Calculated properties

At the r2SCAN+rVV10 level, Fm-3m CaO(100) on Fm-3m GeTe(100) shows an interfacial work of separation of 0.432 J/m², a shortest film–substrate distance of 3.26 Å and an interfacial dipole energy of -0.749 eV.

At the r2SCAN+rVV10 level, Fm-3m Pb(111) on P63/mmc Tl(0001) shows an interfacial work of separation of 1.00 J/m², a shortest film–substrate distance of 3.44 Å and a contact potential difference (CPD) of 0.0706 eV.

At the r2SCAN+rVV10 level, Zr$_2$Se (010) (Pnnm) on top of Cu (100) (Fm-3m), fit 3 shows an interfacial work of separation of 2.63 J/m², a shortest film–substrate distance of 2.44 Å and a contact potential difference (CPD) of -0.960 eV.

At the r2SCAN+rVV10 level, P63/mmc WS2(0001) on R-3m SrNiF6(11-20) shows an interfacial work of separation of 0.370 J/m², a shortest film–substrate distance of 2.83 Å and an interfacial dipole energy of -2.17 eV.

At the r2SCAN+rVV10 level, TiSi$_2$ (021) (Cmcm) on top of Bi$_2$GeTe$_4$ (0001) (R-3m) (remark: this method failed a lab check: work of separation) shows an interfacial work of separation of 0.429 J/m².

At the r2SCAN+rVV10 level, Fm-3m ZrN(100) on I4/mmm CaO2(001) (remark: this method failed a lab check: work of separation) shows an interfacial work of separation of 5.56 J/m².

According to r2SCAN+rVV10, Nb (110) (Im-3m) on top of Nb$_3$S$_4$ (10-10) (P6$_3$/m) has an interfacial work of separation of 3.34 J/m², a shortest film–substrate distance of 2.50 Å and a contact potential difference (CPD) of -0.489 eV.

At the r2SCAN+rVV10 level, HoRh (110) (Pm-3m) on top of Ga$_4$GeO$_8$ (201) (C2/m) (remark: this method failed a lab check: work of separation) shows an interfacial work of separation of 2.57 J/m².

According to r2SCAN+rVV10, P-6m2 WN(10-10) on I4/mcm Hf2Si(001) has an interfacial work of separation of 4.50 J/m², a shortest film–substrate distance of 2.15 Å and a contact potential difference (CPD) of 0.736 eV.

At the r2SCAN+rVV10 level, Nb$_2$AlC (0001) (P6$_3$/mmc) on top of ZnO (10-10) (P6$_3$mc) (remark: this method failed a lab check: work of separation) shows an interfacial work of separation of 3.21 J/m².

At the r2SCAN+rVV10 level, Sr$_3$SnO (110) (Pm-3m) on top of Pt$_2$Ge (10-10) (P-62m) shows an interfacial work of separation of 2.01 J/m², a shortest film–substrate distance of 2.62 Å and a contact potential difference (CPD) of -3.16 eV.

At the r2SCAN+rVV10 level, ZrSiSe (001) (P4/nmm) on top of YCuO$_2$ (10-10) (P6$_3$/mmc) (remark: this method failed a lab check: work of separation) shows an interfacial work of separation of 0.961 J/m².

At the r2SCAN+rVV10 level, Cr$_3$C (010) (Pnma) on top of Ag$_4$SiO$_4$ (110) (P4$_2$/n) (remark: this method failed a lab check: work of separation) shows an interfacial work of separation of 3.50 J/m².

According to r2SCAN+rVV10, Rh (111) on top of Sr-terminated SrHfO$_3$ (010) (remark: this method failed a lab check: a work of adhesion's change between two substrates) has an interfacial work of separation of 1.15 J/m², a work of adhesion (limited to the metal's work of cohesion) of 1.15 J/m² and an equilibrium contact angle of 125 °.

According to r2SCAN+rVV10, AlInAs$_2$ (112) (P-4m2) [zincblende (110)] on top of WSe$_2$ (0001) (P6$_3$/mmc) has an interfacial work of separation of 0.254 J/m², a shortest film–substrate distance of 3.42 Å and an interfacial dipole energy of 0.0514 eV.

According to r2SCAN+rVV10, Fm-3m Cu(110) on Pm-3m CsBr(110) (remark: this method failed a lab check: work of separation) has an interfacial work of separation of 0.507 J/m².